Computed values

PET-OMat-S (machine-learned potential) run on ZnNiIrTa in I-4m2, No. 119 (remark: without LO-TO splitting) finished: highest Γ-point phonon frequency = 212 cm⁻¹
PBEsol run on Pb2Ti6O in P-3m1, No. 164 (remark: without LO-TO splitting) finished: highest Γ-point phonon frequency = 509 cm⁻¹
PET-OMat-S (machine-learned potential) run on Nb8Ge in Fmmm, No. 69 (remark: without LO-TO splitting) finished: highest Γ-point phonon frequency = 207 cm⁻¹
PBEsol run on Ga3PtLa in I4mm, No. 107 (remark: without LO-TO splitting) finished: highest Γ-point phonon frequency = 224 cm⁻¹
PBEsol run on wurtzite-stannite ZnAg2GeS4 (remark: without LO-TO splitting) finished: highest Γ-point phonon frequency = 384 cm⁻¹
PET-OMat-S (machine-learned potential) run on Co2Ni3Al2 in C2/m (remark: without LO-TO splitting) finished: highest Γ-point phonon frequency = 348 cm⁻¹
PBEsol run on CaFeGe2O6 in C2/c (remark: without LO-TO splitting) finished: highest Γ-point phonon frequency = 781 cm⁻¹
PET-OMat-S (machine-learned potential) run on Fe2Co2PtNi in P-3m1 (remark: without LO-TO splitting) finished: highest Γ-point phonon frequency = 267 cm⁻¹
PET-OMat-S (machine-learned potential) run on Pd3In2Sb in Cmcm (remark: without LO-TO splitting) finished: highest Γ-point phonon frequency = 207 cm⁻¹
MACE-MPA-0 (machine-learned potential) run on SnAg4Au in Amm2, No. 38 (remark: without LO-TO splitting) finished: highest Γ-point phonon frequency = 133 cm⁻¹
PET-OMat-S (machine-learned potential) run on Al6NbTi5 in Immm, No. 71 (remark: without LO-TO splitting) finished: highest Γ-point phonon frequency = 316 cm⁻¹
GAM run on MoIrAl in Imma (remark: without LO-TO splitting) finished: highest Γ-point phonon frequency = 410 cm⁻¹
PBEsol run on Y3PSb2 in I4/mmm, No. 139 (remark: without LO-TO splitting) finished: highest Γ-point phonon frequency = 287 cm⁻¹
PBEsol run on Ru2NiCuAl4 in I4mm (remark: without LO-TO splitting) finished: highest Γ-point phonon frequency = 385 cm⁻¹
PET-OMat-S (machine-learned potential) run on PtAgCu2 in P4/mmm (remark: without LO-TO splitting) finished: highest Γ-point phonon frequency = 214 cm⁻¹
EAM (force field) run on Al3PtTi2 in P63/mmc, No. 194 (remark: doubtful: it relaxed to a cell whose proportions differ from the given one's by over 8%; without LO-TO splitting) finished: highest Γ-point phonon frequency = 422 cm⁻¹
EAM (force field) run on CuAg7 in P4/mmm, No. 123 (remark: without LO-TO splitting) finished: highest Γ-point phonon frequency = 197 cm⁻¹
PBEsol run on CuBaAs in P213, No. 198 (remark: without LO-TO splitting) finished: highest Γ-point phonon frequency = 215 cm⁻¹
PET-OMat-S (machine-learned potential) run on GaPtCoTi in I-4m2, No. 119 (remark: without LO-TO splitting) finished: highest Γ-point phonon frequency = 263 cm⁻¹
PBEsol run on ScYCTe in P63mc, No. 186 (remark: without LO-TO splitting) finished: highest Γ-point phonon frequency = 465 cm⁻¹
rVV10 run on HfPt2S6 in R-3 (remark: without LO-TO splitting) finished: highest Γ-point phonon frequency = 325 cm⁻¹
PBEsol run on Zn3PdPt2Zr3 in P-62m, No. 189 (remark: without LO-TO splitting) finished: highest Γ-point phonon frequency = 211 cm⁻¹
PBEsol run on PtPdGe in P4/nmm, No. 129 (remark: without LO-TO splitting) finished: highest Γ-point phonon frequency = 283 cm⁻¹
MACE-MPA-0 (machine-learned potential) run on Pd3Te in I-4 (remark: without LO-TO splitting) finished: highest Γ-point phonon frequency = 174 cm⁻¹